Relaxed structures from a DFT study of gaseous ScPhCl2; name: dichloro(phenyl)scandium

They can include metastable forms and fragments. An ion may have rearranged or come apart. Learned potentials proposed many of the starting structures.

The neutral form of ScPhCl2 (6 C, 2 Cl, 5 H and 1 Sc atoms, singlet), relaxed in ωB97X-D3(BJ):
14
pbc="F F F"
Sc -0.263 1.61 2.11
C 0.154 0.825 -0.199
C 0.418 0.399 -1.508
C 0.296 -0.956 -1.793
C -0.081 -1.858 -0.784
C -0.338 -1.411 0.508
C -0.225 -0.047 0.83
H 0.264 1.925 -0.029
H 0.711 1.11 -2.285
H 0.495 -1.321 -2.804
H -0.172 -2.923 -1.021
H -0.63 -2.133 1.277
Cl 1.608 2.018 3.374
Cl -2.237 2.761 2.324

The cation of ScPhCl2 (6 C, 2 Cl, 5 H and 1 Sc atoms, charge +1, doublet), relaxed in ωB97X-D3(BJ):
14
pbc="F F F"
Sc 0.463 0.648 1.376
C -1.313 0.853 -0.567
C -0.053 0.854 -1.204
C 0.808 -0.252 -1.062
C 0.424 -1.38 -0.312
C -0.832 -1.402 0.334
C -1.626 -0.277 0.173
H -1.983 1.715 -0.636
H 0.264 1.73 -1.777
H 1.793 -0.232 -1.539
H 1.107 -2.226 -0.199
H -1.136 -2.254 0.951
Cl 1.429 -0.642 2.922
Cl 0.654 2.866 1.539

The anion of ScPhCl2 (6 C, 2 Cl, 5 H and 1 Sc atoms, charge -1, doublet), relaxed in ωB97X-D3(BJ):
14
pbc="F F F"
Sc -0.397 1.513 2.509
C -0.19 0.962 -0.702
C -0.002 0.247 -1.892
C 0.294 -1.119 -1.845
C 0.397 -1.752 -0.603
C 0.205 -1.017 0.574
C -0.096 0.363 0.573
H -0.421 2.034 -0.778
H -0.087 0.755 -2.86
H 0.443 -1.686 -2.771
H 0.629 -2.822 -0.552
H 0.292 -1.547 1.532
Cl -0.187 0.207 4.521
Cl -0.881 3.862 2.293

The neutral form of ScPhCl (6 C, 1 Cl, 5 H and 1 Sc atoms, doublet), relaxed in ωB97X-D3(BJ):
13
pbc="F F F"
Sc 2.798 0.854 -0.049
C 0.47 0.427 0.847
C -0.817 0.202 1.361
C -1.766 -0.373 0.524
C -1.426 -0.711 -0.797
C -0.141 -0.477 -1.28
C 0.848 0.104 -0.463
H 1.192 0.89 1.564
H -1.07 0.47 2.391
H -2.779 -0.562 0.892
H -2.181 -1.162 -1.447
H 0.098 -0.75 -2.313
Cl 4.774 1.086 -1.229

The cation of ScPhCl (6 C, 1 Cl, 5 H and 1 Sc atoms, charge +1, singlet), relaxed in ωB97X-D3(BJ):
13
pbc="F F F"
Sc 2.563 1.248 -0.256
C 0.483 0.649 0.742
C -0.727 0.251 1.33
C -1.635 -0.44 0.537
C -1.344 -0.733 -0.808
C -0.139 -0.339 -1.378
C 0.793 0.369 -0.6
H 1.184 1.19 1.43
H -0.947 0.474 2.377
H -2.587 -0.764 0.966
H -2.074 -1.283 -1.408
H 0.082 -0.58 -2.421
Cl 4.348 -0.042 -0.51

The anion of ScPhCl (6 C, 1 Cl, 5 H and 1 Sc atoms, charge -1, singlet), relaxed in ωB97X-D3(BJ):
13
pbc="F F F"
Sc 2.89 0.839 1.227
C -0.112 -0.36 1.322
C -1.38 -0.748 0.871
C -1.729 -0.566 -0.47
C -0.799 0.006 -1.345
C 0.463 0.388 -0.872
C 0.855 0.221 0.474
H 0.126 -0.52 2.383
H -2.1 -1.195 1.567
H -2.718 -0.867 -0.832
H -1.061 0.154 -2.399
H 1.167 0.835 -1.586
Cl 4.397 1.81 -0.343
